[TASK] V_O + N near the interface of a-Al2O3 on a-InGaZn4O7, a-InGaZn4O7 side of interface 2, d = 0.2 Å (remark: one site in one model; a metastable level in HSE06; the glass itself may hold the carrier; includes a wider rearrangement of the stack; the same calculation in HSE06 missed its lab check): (+3/+2) charge transition level above the a-InGaZn4O7 VBM = 1.38 eV, (+2/+1) charge transition level above the a-InGaZn4O7 VBM = 2.00 eV